{"compound": "hexagonal AlRuY", "space_group": "P-6m2", "method": "BEEF-vdW", "remark": "without LO-TO splitting", "highest-frequency Γ mode without LO–TO splitting [1/cm]": 333}